First-principles data

Compound  Space group  Method  Shear modulus [GPa]  Young's modulus [GPa]
MgZnPtO4  Imma  r²SCAN  65  173
Th3Cd2C  Cmmm  r²SCAN  32  84
NiTiTeO6  No. 149  r2SCAN+U  71  184
Co<sub>4</sub>Fe  I4/m, tetragonal  r²SCAN  71  192
Pd<sub>3</sub>Mn<sub>2</sub>  I4/mmm, tetragonal  r²SCAN  63  166
Rb<sub>2</sub>Te<sub>2</sub>  P-62m, hexagonal  r²SCAN  6  16
AgZn2AlSe4  I-42m  r²SCAN  24  64
IrRu<sub>3</sub>O<sub>8</sub>  Immm, orthorhombic  r²SCAN  108  285